DFT results

Q: What does r2SCAN+rVV10 give for Zn_2 cluster on α-cristobalite SiO2(101) with 4.9 single silanols per nm² (prior to any reaction with the substrate) (remark: this method missed its lab check; the heaped form may be barely stable, or a saddle)?
A: The energy change on going from the flat-lying to the heaped or upright form is 0.18 eV.